Ca₂V₃O₈ [C2/m]
functional: r²SCAN+U
volume: 12 Å³ per atom